DFT results

GaN, (Mg(Ga)–P(N)) defect complex, charge 0, spin 1/2, about C3v symmetry, nucleus: Ga with 4 N at 1.91 to 1.96 Å, 3.74 Å from the atom with the most spin, mean of 6 alike
functional: PBEsol on HSE06 geometries
C_Q(⁶⁹Ga): -10.6 MHz
N↑ − N↓ in the atom's Voronoi cell: -0.001 electrons